DFT-PBEsol run on cobalt (space group P63/mmc, No. 194), cleavage fracture on a (0001) plane decorated with P_Co substitutional defects, 1 P per 4 primitive in-plane unit cells (planar density 4.78 × 10¹⁴ cm⁻²), electrically neutral cell, fracture plane between layers initially 1.98 Å apart (remark: not checked against measurements) finished: relaxed work of separation (both faces together) = 4.34 J/m²
DFT-r2SCAN run on polar orthorhombic (Pca21) HfO2 with Zr on 75% of the cation sites, stress-free boundary conditions, one quasirandom Zr24Hf8O64 simulation cell, whole-cell polarization switching that swaps polar and spacer layers (remark: the same calculation in r2SCAN+rVV10 missed its lab check; another path to the same state is lower; real films switch at far lower fields) finished: intrinsic coercive field from the path's steepest slope (forward) = 13.9 MV/cm, intrinsic coercive field from the path's steepest slope (backward) = 13.8 MV/cm
ωB97M-V//ωB97X-D3(BJ) run on gas-phase dissociative ionization e⁻ + Ta(NMe2) → Ta + NMe2⁺ + 2 e⁻ (remark: not checked against measurements; an atom's spin-orbit lowering may be too small; a ground state's spin is unsure; the ion is taken intact, though it has a lower isomer) finished: thermochemical threshold energy at 0 K = 12.23 eV
scalar-relativistic r2SCAN run on neutral Mo atom interacting with a neutral Pb atom in vacuum, lowest electronic state found, relative to the separated-atom limit (remark: not checked against measurements) finished: interaction energy (0.9 Å apart) = 463.0 eV, interaction energy (1 Å apart) = 293.2 eV
RPBE + Boltzmann transport run on hcp Ru (space group P63/mmc) finished: electron mean free path at 295 K, as ρλ over the phonon-limited resistivity (along a) = 6.87 nm, electron mean free path at 295 K, as ρλ over the phonon-limited resistivity (along c) = 6.57 nm, current-weighted electron mean free path at 295 K (along a) = 8.37 nm, current-weighted electron mean free path at 295 K (along c) = 7.94 nm
ωB97X-D3(BJ) run on gaseous SnCl2(C2H4), name: dichloro(ethylene)tin finished: Hirshfeld charge on the Sn atom = 0.41 e, Hirshfeld charge on each Cl atom = -0.26 e, Hirshfeld charge on the ethylene ligand = 0.12 e
transition-state theory on rev-vdW-DF2//r2SCAN+rVV10 run on methylated a-SiO2 (SiOCH model) with 2.8 Si-CH3 and 1.4 OH per nm², reaction BuCHCH2 → C6H12(CH3)* (in which the surface's Si-C bond parts, with what it took from the surface in brackets; BuCHCH2 = 1-hexene), cell footprint 1.45 nm², gas pressure set to 10 Pa (remark: this method missed its lab check on sticking probabilities; one patch of a glass that a learned potential made; the slab may have a lower form; with estimated vibrations) finished: log10 of the net rate per site in s⁻¹, ignoring competing reactions (150 °C) = -35.4, log10 of the net rate per site in s⁻¹, ignoring competing reactions (250 °C) = -28.9, log10 of the net rate per site in s⁻¹, ignoring competing reactions (350 °C) = -24.4, log10 of the net rate per site in s⁻¹, ignoring competing reactions (450 °C) = -21.2
r2SCAN+rVV10//rev-vdW-DF2 run on reaction Al(iPr-amd)Cl2* → Al(iPr-amd)Cl* + Cl* on Al/Co-terminated CoAl(110), iPr-amd: N,N'-diisopropylacetamidinate (remark: this method puts whole depositions too far uphill; the program warned about an electronic state; the slab's lower magnetic state isn't used) finished: reaction energy (each species adsorbed separately) = -0.68 eV
HISS + one-dimensional multiphonon theory with HSE06 coupling run on germanium-I, Va_Ge defect, net spin moment: 2 μB for charge -2, 1 μB for charge -3 (remark: the spin is unsure; from an extrapolated curve; other routes probably dominate; such values missed their lab check badly, and real capture can be far faster) finished: direct multiphonon capture cross-section at 300 K (electron capture at charge -2) = 3.3e-17 cm²
harmonic transition-state theory on optB88-vdW//rev-vdW-DF2 run on reaction Mo((CH3)3CN)(N(CH3)2)* → Mo((CH3)3CN)* + N(CH3)2* on Mo(321) (remark: the same calculation in rev-vdW-DF2 missed its lab check on barriers) finished: log10 of the backward rate constant in s⁻¹ (300 °C, per site at unit coverages) = 2.0
ωB97X-D3(BJ) run on the transition state of the gas-phase protolysis Ga(CH3)3 + N2H4 → Ga(NH2NH)(CH3)2 + CH4, singlet path finished: H-C distance (forming bond) = 1.42 Å, H-C Mayer bond order (forming bond) = 0.48
rev-vdW-DF2//r2SCAN+rVV10 run on amorphous HfO2 with 6.7 OH per nm², reaction O-H* + Hf(NMe2)4 → O-Hf(NMe2)3* + HNMe2 (Hf(NMe2)4 = tetrakis(dimethylamido)hafnium) at a full inhibitor layer of methanethiol (bound by MeSH + OH* → CH3S* + H2O; 3.3 per nm²), 1.19 nm² cell (remark: not checked against measurements; from a constrained structure, not a true saddle; one patch of a glass that a learned potential made) finished: transition-state energy (relative to the separated reactants) = -1.05 eV, shift of the transition-state energy by the inhibitor (inhibited less uninhibited surface, each at its best site) = 0.62 eV
PBE0-D3(BJ) on r2SCAN+rVV10 geometries run on a-SiBCN containing 8 at.% H (Si28B24N54C8H10 cell), reaction B-N + NH3 → B-NH2 + H-N of one molecule with one B-N bond, arithmetic mean across 3 typical bonds (remark: barely checked against measurements; the glass is a bond-switching model; this glass's gap and easiest reactions may be those of defects; probably about 0.2 eV too low, to judge by coupled cluster on molecules; at some sites the attacked bond doesn't fully break; at some sites it includes the molecule's move from another atom, where it may react more easily) finished: activation barrier (from the molecule's lowest state beside the bond) = 2.32 eV
r2SCAN on HSE06 geometries run on α-alumina (space group R-3c, No. 167), C_O–N_O complex, charge +2, spin 1/2, about C1 symmetry, nucleus: Al with 5 O at 1.82 to 2.01 Å and 1 N at 2.25 Å, 3.17 Å from the atom with the most spin finished: quadrupole coupling eQVzz/h of ²⁷Al = 4.14 MHz, net spin on the atom (in its Voronoi cell) = 0.016 electrons
BEEF-vdW + harmonic transition-state theory on rescaled rev-vdW-DF2 geometries and vibrations run on H diffusion into the Si-terminated (112) surface of tetragonal MoSi2, the most weakly bound atom of an adsorbed layer of 9.7 H atoms/nm² (8 per cell), with the others left on the surface, from its most stable site up to 2.15 Å deep to that 2.15 to 4.3 Å deep, no tunneling (remark: not checked against measurements) finished: log10 of the rate constant in s⁻¹ (200 °C) = 10.2, log10 of the rate constant in s⁻¹ (300 °C) = 10.8, log10 of the rate constant in s⁻¹ (400 °C) = 11.1
HSE06-D3(BJ)//r2SCAN+rVV10 run on Si0.5Ge0.5(100)-(2×1), with one Cl on each dimer atom, etch step (*Ge)SiCl3 → *GeCl + SiCl2(g) (SiCl2 leaving; once the site has reacted with 2 Cl2), at the Si that starts bonded to Cl at 2.07, Cl at 2.07, Cl at 2.08, Cl at 2.69 and Ge at 2.55 Å, whose 2.07 Å bond breaks, whose 2.55 Å bond breaks, 1.22 nm² cell (remark: r2SCAN+rVV10 missed its lab check on desorption; includes the strain of a crowded layer; may include the relief of strain in an etched pit; one random arrangement of the alloy; other bonds change too) finished: reaction energy (to the separated products) = 1.32 eV, desorption energy of the gaseous product = 0.38 eV
ωB97M-V without VV10//ωB97X-D3(BJ) run on gaseous Mg(SMe)2, name: bis(methanethiolato)magnesium finished: dipole moment = 1.48 D
DFT-HSE06 run on diamond cubic Si (space group Fd-3m), As on Si's site next to interstitial C, net spin 1 μB at charge 0 and 0 μB at charge -1 (remark: it has rearranged away from the named sites; such energies were too low in their lab check) finished: vertical emission energy if radiative (electron capture at charge 0) = 0.22 eV, vertical photoionization energy (electron release from charge -1) = 0.41 eV, vertical emission energy if radiative (hole capture at charge -1) = 0.73 eV, vertical photoionization energy (hole release from charge 0) = 0.92 eV
ωB97M-V without VV10//ωB97X-D3(BJ) run on gaseous MgF(NH2), name: amidofluoromagnesium finished: dipole moment = 2.05 D
optB88-vdW//rev-vdW-DF2 run on formation of CH3CH(CH3)CH3* and TiCl3* from Ti(CH3CH(CH2)CH3)Cl3* and H* on the Al termination of Al3Ti(110) (remark: this method puts whole depositions too far uphill) finished: reaction energy (each species adsorbed separately) = -0.31 eV
DFT-r2SCAN run on a-InGaZnO (In:Ga:Zn = 3:1:2), Zn atom (bonded to 4 O; 2.67 Å from the defect) at interstitial H (charge -1; as H on metal; nearest metals Zn at 1.6 Å, In at 2.1 Å, Zn at 2.6 Å, Zn at 2.7 Å and Zn at 3.1 Å) (remark: not checked against measurements; a learned potential made the glass; usually not the lowest form at this charge; without the cell's charged background, about 0.2 eV higher per unit of positive charge; with the core hole its sign may differ) finished: initial-state Zn 1s binding-energy shift (relative to its element's mean in the defect-free film) = -0.10 eV, initial-state Zn 1s binding-energy shift (relative to the same atom without the defect) = -0.02 eV
transition-state theory on optB88-vdW//r2SCAN+rVV10 run on amorphous Si3N4 with 4.3×10¹⁴ cm⁻² NH2 and 4.3×10¹⁴ cm⁻² NH, MoOF4 adsorbed, cell footprint 1.16 nm², gas pressure set to 10 Pa (remark: not checked against measurements; an electron probably moves on adsorption; one patch of a glass that a learned potential made; the slab has a lower form) finished: log10 of the equilibrium fractional coverage by the intact molecule, ignoring reactions (250 °C) = -0.1
DFT-r2SCAN run on indium at the Σ3 (111)[1-10] symmetric tilt grain boundary in fcc copper, 1 solute atom per 0.66 nm² (remark: not checked against measurements) finished: free-surface segregation energy from a substitutional site in bulk Cu (negative if bound) (solute at its most stable site on either fracture surface) = -1.24 eV
a collision-limit estimate on ωB97M-V//PBE0-D3(BJ) run on gas-phase reaction ReH(CO)5 → Re(CO)5 + H (remark: not checked against measurements) finished: log10 of an upper bound on the high-pressure rate constant in s⁻¹ (200 °C) = -18.1, log10 of an upper bound on the high-pressure rate constant in s⁻¹ (300 °C) = -12.0, log10 of an upper bound on the high-pressure rate constant in s⁻¹ (400 °C) = -7.8